Simulation summary

Formula & Space group & Theory & Result \\
\hline
cubic LuH₂ & - & linear response in PBEsol & EPC constant λ 0.26 \\
RbTh2Se6 & Immm & r2SCAN+rVV10, for the best-conducting or the mean polarisation & photon energy at which the interband ε2 reaches 1 for the best-conducting or the mean polarization 1.53 eV; ħω_p of the lowest plasmon (most conductive polarisation or polarisation average) 14.02 eV \\